strontium iron palladium oxide Sr2FePdO6 (space group R-3) / Boltzmann equation in r2SCAN+U / share of the lattice thermal conductivity that is tunnelling between modes at 300 K by the Boltzmann equation in r2SCAN+U: 34.17 % / mean width of the phonons, as a share of their frequency, at 300 K by the Boltzmann equation in r2SCAN+U: 6.24 %
RaAg2MnV2O8 (space group P-3) / Boltzmann equation in r2SCAN+U / share of the lattice thermal conductivity that is tunnelling between modes at 300 K by the Boltzmann equation in r2SCAN+U: 33.71 % / mean width of the phonons, as a share of their frequency, in r2SCAN+U at 300 K: 6.6 %
aluminum chromium oxide AlCrO3 (space group C2/c) / Boltzmann equation in r2SCAN+U / share of the lattice thermal conductivity that is tunnelling between modes at 300 K by the Boltzmann equation in r2SCAN+U: 1.38 % / mean width of the phonons, as a share of their frequency, in r2SCAN+U at 300 K: 0.6 %
Nb4VO12 (space group P1) / Boltzmann equation in r2SCAN+U / share of the lattice thermal conductivity that is tunnelling between modes at 300 K by the Boltzmann equation in r2SCAN+U: 14.15 % / mean width of the phonons, as a share of their frequency, at 300 K by the Boltzmann equation in r2SCAN+U: 3.08 %